Task: estimate the r²SCAN molecular dynamics result for the recoil ejection of Cl from the surface of hydrogen-terminated silicon (111) surface (one H per topmost atom) after replacing 2.6 hydrogen atoms per square nanometer with chlorine (single recoil event of 4.929 eV, outermost Cl knocked outward at 0° to the surface normal, 1 Cl-Si bond to the substrate, 1.15 nm² supercell at 0 K).
Answer: sphere-integrated magnetic moment on the Cl after 10.27 fs 0.00 μB, sphere-integrated magnetic moment on the Cl after 22.81 fs 0.00 μB, sphere-integrated magnetic moment on the Cl after 38.21 fs 0.00 μB, sphere-integrated magnetic moment on the Cl after 55.81 fs 0.36 μB and sphere-integrated magnetic moment on the Cl after 80.01 fs 0.44 μB

Task: estimate the r2SCAN result for YIr$_4$B$_4$ (P4$_2$/n) (DFT-r2SCAN optimised crystal structure).
Answer: Sharvin conductance per unit area through the (001) plane 0.372 ×10¹⁵ S/m², Sharvin conductance per unit area through the (100) plane 0.172 ×10¹⁵ S/m², Sharvin conductance per unit area through the (110) plane 0.176 ×10¹⁵ S/m², Sharvin conductance per unit area through the (101) plane 0.342 ×10¹⁵ S/m² and Sharvin conductance per unit area through the (111) plane 0.319 ×10¹⁵ S/m²

Q: What does r²SCAN+rVV10 give for the reaction O-H* + Mo(cht)(CO)3 → O-Mo(CO)3(cht·H)* (Mo(cht)(CO)3 = tricarbonyl(cycloheptatriene)molybdenum) at a full inhibitor layer of (dimethylamino)trimethylsilane (bound by SiMe3(NMe2) + H* → SiC3H9* + C2H7N; 2.8 per nm²), less one molecule per cell, on a-SiO$_2$ with a surface OH coverage of 4.1 per nm² (supercell area of 1.45 nm²) (remark: not checked against measurements; one patch of a glass that a learned potential made; the slab has a lower form)?
A: The energy of the adsorbed products relative to the separated reactants is -0.28 eV.

Q: What does LDA give for antipolar Pbca ZrO$_2$ co-doped with 6.25% Al and 6.25% Gd on the cation sublattice and charge-compensated by 3.12% vacancies on the O sublattice (unstressed, disorder represented by a single Zr$_{28}$Al$_2$Gd$_2$O$_{62}$ quasirandom cell) (remark: not checked against measurements; a more distorted form of the stress-free polar phase is lower)?
A: The energy relative to the polar orthorhombic Pca2_1 phase is -26.0 meV per formula unit.

Task: estimate the transition-state theory on HSE06-D3(BJ)//r²SCAN+rVV10 result for the reaction O-H* + Hf(OtBu)4 → O-Hf(OtBu)3* + tBuOH (Hf(OtBu)4 = tetrakis(tert-butoxo)hafnium) at a full inhibitor layer of bis(dimethylamino)dimethylsilane (bound by SiMe2(NMe2)2 + H* → SiC4H12N* + C2H7N; 1.7 per nm²), less one molecule per cell, on a-HfO$_2$ with a surface OH coverage of 6.7 per nm² (surface cell area 1.19 nm², p = 10 Pa) (remark: not checked against measurements; crowded by its periodic images; one patch of a glass that a learned potential made; with estimated vibrations).
Answer: log10 of net reaction events per site per second at 150 °C, disregarding competing reactions 4.0, log10 of net reaction events per site per second at 250 °C, disregarding competing reactions 3.6 and log10 of net reaction events per site per second at 350 °C, disregarding competing reactions 2.0

Q: What does r²SCAN with HSE06 band edges give for Pd$_{i}$ in α-silicon nitride (atoms exchanged with reservoirs of the pure elements) (remark: a lower state may be missing; not checked against measurements)?
A: The formation energy with the Fermi level at midgap is 2.74 eV and the most stable charge state with the Fermi level at midgap is 0.00 e.

Task: estimate the r2SCAN result for a Hf atom (bonded to 5 O at 2.05 to 2.26 Å, 1 Al at 3.07 Å and 1 Ti at 3.16 Å; 2.1 Å into the amorphous HfO2 from the electrode's outer plane) in a stack of amorphous HfO2 between Ti3AlC(001) electrodes (remark: one small model of the interface; the stack's own moments are left out).
Answer: Bader charge on Hf in the ground state 1.89 e and occupancy gain of the atom carrying the core hole (states within about ±1 eV of E$_F$) 0.81

Q: What does TASK on r²SCAN geometries give for Sn-substituted 3C-SiC (F-43m) at a doping level of 1.5×10²¹ atoms/cm³ (3.12% of C lattice positions) (periodic neutral impurities, r2SCAN lattice of the undoped host, spin-orbit coupling neglected) (remark: not checked against measurements; the valence band edge is ill-defined)?
A: The shift caused by doping in the lowest of the levels split from the top of the valence band is -0.338 eV, the SW of the lowest VBM sublevel is 70 %, the doping-induced shift of the second-lowest VBM-derived level is 1.113 eV and the SW of the 2nd-lowest VBM sublevel is 25 %.

Q: What does CCSD(T)//ωB97X-D3(BJ) give for gaseous YHCl2 (name: dichlorohydridoyttrium) (remark: not checked against measurements)?
A: The ionization energy without geometry relaxation is 10.18 eV, the AIE is 9.49 eV, the EA (vertical) is 1.12 eV, the electron affinity E(optimized neutral) − E(optimized anion) is 1.32 eV and the VDE of the anion is 1.47 eV.

Q: What does HSE06 on r²SCAN geometries give for an O atom (bonded to 1 Ga and 3 Zn; to 1 In, 1 Ga and 3 Zn without the defect; 3.18 Å from the defect) at an O vacancy (charge 0; the missing O was bonded to 1 Ga and 3 Zn; nearest metals Zn at 1.7 Å, Zn at 1.8 Å, Ga at 1.8 Å, Zn at 2.6 Å and In at 3.4 Å) in amorphous InGaZnO$_4$ (a-InGaZnO$_4$) (remark: such values missed their lab check; a learned potential made the glass; the sign means little, as η is near 1)?
A: The ¹⁷O QCC (C_Q) is -2.38 MHz.

Task: estimate the rev-vdW-DF2 result for the reaction SiClF2* → SiF2* + Cl* on Si-terminated C49-TiSi2(021) (axes a < c < b) (remark: not checked against measurements).
Answer: reaction energy for separately adsorbed reactants and products -0.47 eV

Q: What does HSE06 on r²SCAN geometries give for an O atom (bonded to 3 In and 1 Zn at 1.98 to 2.31 Å) in amorphous 2:1:1 indium-gallium-zinc oxide (defect-free quenched configuration #7) (remark: such values missed their lab check; a learned potential made the glass)?
A: The ¹⁷O QCC (C_Q) is -2.38 MHz.